rev-vdW-DF2 run on Zr₃Te₂ in I4/mmm finished: elastic tensor component C33 = 50.08 GPa, elastic tensor component C44 = 29.37 GPa, Poisson's ratio (Voigt–Reuss–Hill average) = 0.205
TM run on body-centered cubic columbium finished: density of states N(E) averaged over approximately E_F ± 0.2 eV = 1.534 states/eV per atom, avg. Fermi velocity v_F = 5.550 10⁵ m/s
HSE06 run on TiIrCoAl in F-43m (remark: doubtful: it includes the strain energy of another functional's geometry) finished: enthalpy of formation = -1.1 eV atom⁻¹
HSE06 run on Ni₂Pt₃Fe in P1̄, P1̄ ordering finished: density of states N(E) averaged over approximately E_F ± 0.4 eV = 0.353 states/eV per atom, spin polarization ratio near the Fermi energy = -30.47 %, largest single-site spin moment (m_max) = 3.630 Bohr magnetons